- GaN (gallium mononitride), Mn atom occupying a Ga lattice site (MnGa), charge -1, spin 5/2, about C3v symmetry, nucleus: Ga with 4 N at 1.91 to 1.97 Å, 3.18 Å from the atom with the most spin, mean of 3 alike: HSE06 (remark: the isotropic part lacks core polarization) ⁶⁹Ga principal hyperfine coupling constant (smallest in magnitude) 6.52 MHz, middle principal value of A(⁶⁹Ga) by magnitude 7.31 MHz, principal value of A(⁶⁹Ga) with the greatest magnitude 8.70 MHz